When the gallium impurity atom on the (111) facet of Cu (space group Fm-3m) (unreconstructed, with the B step (close-packed, with a triangular microfacet), on the vicinal (332) surface with terraces 11.7 Å wide, one Ga per 7.6 Å of step, with Ga in place of a step-edge Cu atom) is calculated with DFT (PBEsol), the height h above the ideal (unrelaxed) step edge is -0.03 angstrom, the in-plane offset Δx from the unrelaxed step edge in the step-down direction is -0.05 angstrom and the minimum Ga-Cu distance is 2.52 angstrom. When layered hexagonal (held flat) Al0.75Sc0.25N with Ca on 8.33% of the cation sites and Hf on 8.33% of the cation sites (stress-free, one quasi-random Al28Sc12Hf4Ca4N48 cell) is calculated with DFT-LDA (remark: not checked against measurements), the lattice parameter a is 3.466 angstrom and the c is 4.312 angstrom. When the gas-phase ion-pair formation e⁻ + Co(acac)(C2H4) → Co(acac)⁻ + C2H4⁺ + e⁻ (acac: acetylacetonato) is calculated with r2SCAN-D4//ωB97X-D3(BJ) (remark: not checked against measurements), the thermochemical threshold E_th(0 K) is 11.59 eV. We ran r2SCAN meta-GGA on Na diffusing by the vacancy mechanism in ZrB2 (space group P6/mmm) (on Zr's site, paired with a vacancy of Zr) (remark: not checked against measurements; may not be converged with the cell's size; a lower, disordered structure isn't counted) and found that its impurity–vacancy binding energy (positive if attractive) is -0.52 eV. We ran HSE06 hybrid DFT on a near-interface P–H complex (P on the Si site) in HfSiO4/Si(001) (3.2 Å into the Si from interface 1, the upper (001) face of Si against HfSiO4) (remark: one site in one model; its depth differs with its charge; not checked against measurements) and found that its E_b (positive if bound) vs. H_i at a depth of 7.9 Å in Si, at E_F = E_v(Si) is 1.09 eV and its BE vs. interstitial H at depth 7.9 Å in Si (E_F at Si midgap, positive = bound) is 1.09 eV. We ran HSE06 hybrid DFT on a pair made of a N atom occupying an O lattice site and a Si atom occupying a Ge lattice site in rutile GeO2 (charge 0, spin 1/2, about C2v symmetry) and found that its total spin population on the Ge atoms is -0.01 electrons, its total spin population on the N atoms is 0.89 electrons, its total spin population on the O atoms is 0.13 electrons and its total spin population on the Si atoms is -0.01 electrons. When P-4m2 GaAlAs2 with 3.4×10²⁰ C atoms/cm³ occupying 3.12% of the Al positions (ordered alloy, periodic array of neutral dopants, at the undoped r2SCAN lattice, no spin-orbit coupling) is calculated with TASK on r2SCAN geometries (remark: not checked against measurements), the zone-folding-corrected conduction-band group velocity relative to the undoped band's, at the Fermi level that one electron per dopant would give is 0.95, the spectral weight of the unfolded conduction band at the level corresponding to one electron per dopant is 88 %, the C contribution to the conduction band at the energy reached by filling it with one electron per dopant is 2.9 % and the host CB weight on the substitution site before doping (at E_F for one electron per dopant) is 0.2 %. We ran CCSD(T)//ωB97X-D3(BJ) on the gas-phase dissociative electron attachment e⁻ + BCl(NMe2)2 → B(NMe2)2⁻ + Cl (remark: not checked against measurements) and found that its thermochemical threshold E_th(0 K) is 5.20 eV. We ran r2SCAN on r2SCAN+rVV10 geometries on one N2 molecule in amorphous CaMgSi2O6 (at one cell's lowest site, centred 2.45 Å from the nearest atom of the undisturbed glass, closest contact N to O 2.63 Å) (remark: not checked against measurements; a learned potential made the glass) and found that its incorporation energy relative to the isolated gas species (negative if bound) is 0.44 eV. When an Mo atom inserted into amorphous MgAl2O4 (charge 0, mean over cells) is calculated with r2SCAN meta-GGA (remark: not checked against measurements; a learned potential made the glass; charge or spin leaves the guest in some cells; an electronic state is unsure; a lower path may be missing), the overall barrier to travel 10 Å from the most stable position is 3.41 eV. We ran r2SCAN meta-GGA on polar orthorhombic (Pca21) ZrO2 with uncompensated vacancies on 1.56% of the O sites (clamped to the polar phase's (111) plane at -2% biaxial strain, in its own lowest orientation, Zr32O63 cell) (remark: not checked against measurements) and found that its pseudocubic lattice parameter, shortest axis is 5.042 angstrom, its intermediate-length cell edge in the pseudocubic setting is 5.054 angstrom and its largest of the three pseudocubic cell lengths is 5.234 angstrom. When the etch step CCl4(g) → CCl3 (near the surface, with no covalent bond to it) + Cl (on 1 Ti), with the surface's Ti-O and Ti-O parted, where the CCl3 is held as a cation (CCl4 breaking its C-Cl bond) on bare anatase TiO2(001) surface (1.28 nm² cell) is calculated with r2SCAN+rVV10 (remark: the saddle may be that of another motion; the surface is metastable, as it has a lower form), the chlorine-carbon distance in the transition-state geometry, for the bond that breaks is 3.37 angstrom and the lower bound on the imaginary frequency of the transition state is 48 1/cm. We ran ωB97M-V//ωB97X-D3(BJ) on the reactant complex of the gas-phase ligand exchange SiH(CH3)2(N(CH3)2) + BH3 → SiH2(CH3)(N(CH3)2) + BH2CH3 (singlet) (remark: not checked against measurements) and found that its 298 K enthalpy referenced to the isolated reactants is -141.7 kJ mol⁻¹. We ran DFT (PBEsol) on randomly distributed substitutional Mo on Ta sites in Ta (space group Im-3m) (3.0 per 100 lattice sites) and found that its atomic RMSD from ideal lattice sites is 0.03 angstrom and its largest eigenvalue of the strain tensor relative to the volume-matched perfect crystal, in any cell, accurate to within 2 points is 0.3 %. When SiCH3(ads) → CH3(ads) + Si(ads) on Al/Cu-terminated θ-CuAl2(101) is calculated with rev-vdW-DF2 (remark: this method missed its lab check), the activation energy from the adsorbed reactant is 0.92 eV. We ran PBEsol with a finer k-mesh on r2SCAN+rVV10 geometries on (111)-oriented polar orthorhombic Hf0.5Zr0.5O2 (space group Pca2_1) between short-circuited (0001)-oriented ruthenium electrodes (6 cation planes thick, ordered alloy, hcp Ru strained to fit the film, abrupt single-domain model, polarization counted from cubic fluorite, polarized from bottom to top, with one added O atom just above cation plane 4 from the bottom (by its place in the cubic fluorite), one per 45 Å², neutral cell) (remark: not checked against measurements; the added atom left the layer that it was put in) and found that its formation energy of the added O, relative to O2 at 0 K, uncorrected is -3.03 eV. When a pair made of a Sc atom occupying a Si lattice site and a vacant C site in 4H-SiC (space group P63mc) (4H polytype, charge -2, spin 1/2, on the hexagonal site of C and the quasi-cubic site of Si, about Cs symmetry, nucleus: Si with 3 C at 1.91 to 1.92 Å, 2.67 Å from the atom with the most spin) is calculated with PBEsol on HSE06 geometries, the Voronoi spin population of the atom is 0.028 electrons. We ran r2SCAN+rVV10 on polar orthorhombic (Pca21) Hf0.5Zr0.5O2 with Er on 6.25% of the cation sites and compensating vacancies on 1.56% of the O sites ((001) film at -2% biaxial strain, one quasi-random Hf15Zr15Er2O63 cell) (remark: not checked against measurements; 4f levels left out) and found that its theoretical band-gap energy (counting any defect levels) is 3.78 eV. We ran rev-vdW-DF2 on an antiparallel bilayer of MgI2 in AbC AcB stacking (sites lettered from the bottom, anions in capitals) (remark: not checked against measurements) and found that its valence band maximum with respect to the top-surface vacuum level is -6.523 eV and its conduction band edge with respect to the vacuum level above the slab is -3.020 eV. We ran r2SCAN-D4//ωB97X-D3(BJ) on the gas-phase reaction Cu[MeC(NMe)2] + OH → Cu(CH3NC(CH2)NCH3) + H2O (Me-amd: N,N'-dimethylacetamidinate) (remark: the same calculation in ωB97M-V missed its lab check on transition metals' reaction enthalpies) and found that its heat of reaction ΔH at 298 K is -100.3 kJ mol⁻¹. When a Br atom occupying an O lattice site in cubic In2O3 (charge +2, spin 1/2, about C1 symmetry) is calculated with HSE06 hybrid DFT, the total spin population on the Br atoms is 0.22 electrons, the total spin population on the In atoms is -0.01 electrons and the total spin population on the O atoms is 0.79 electrons. We ran HSE06-D3(BJ)//r2SCAN+rVV10 on the reaction O-Fe(C5H5)* + H2S → O-Fe(SH)* + CpH (co-reactant's ligand exchange; following O-H* + FeCp2 → O-Fe(C5H5)* + CpH; the grafted Fe is bonded to one O and one OH of the surface) on α-cristobalite SiO2(101) terminated by 4.9 non-geminal single silanol groups per nm² (1.63 nm² cell) (remark: r2SCAN+rVV10 missed its lab check on barriers) and found that its barrier height referenced to the adsorbed state is 0.54 eV, its transition-state energy relative to the separated reactants is -0.02 eV, its energy barrier of the reverse surface reaction, from adsorbed products is 0.73 eV and its maximum uphill energy along the full pathway through desorption, from any state to any later one is 0.79 eV. We ran HISS on a V_As+2H defect near the interface of Al2O3 on GaAs(001) with an As-terminated surface (0.7 Å into the GaAs from interface 1, the upper As-terminated (001) face of GaAs against Al2O3) (remark: one site in one model; a metastable level in HSE06; the same calculation in HSE06 missed its lab check) and found that its trap energy E_T − E_V for the +1/0 transition, with respect to the GaAs valence band is 1.12 eV and its trap energy E_T − E_V for the 0/-1 transition, with respect to the GaAs valence band is 0.14 eV. We ran PBEsol ΔSCF on HSE06 geometries on an O atom (bonded to 3 Al at 1.79 to 1.86 Å; 2.5 Å from the defect's centre; 4.6 Å into the amorphous Al2O3 from the interface) at an O vacancy (charge 0; 3.3 Å into the amorphous Al2O3 from the interface) in a stack of amorphous Al2O3 film on amorphous In3GaZn2O8 (remark: atoms' shifts narrowly missed their lab check; one small model of the interface) and found that its ΔE_B(O 1s) relative to the same atom in the defect-free system is -0.19 eV, its O 1s binding-energy shift excluding final-state screening, vs. the same atom with no defect is 0.28 eV and its contribution of final-state screening to the oxygen 1s XPS shift compared with the same atom without the defect is -0.47 eV.